Formula; System; Method; Remark; Quadrupole coupling eQVzz/h of ⁴⁷Ti [MHz]
anatase TiO2; cobalt substitutional on titanium, charge +1, spin 1, about Cs symmetry, nucleus: Ti with 6 O at 1.94 to 2.00 Å, 3.01 Å from the atom with the most spin; PBEsol on HSE06 geometries; "not checked against measurements; a lower, rearranged state exists; another electronic state than HSE06's"; 8.52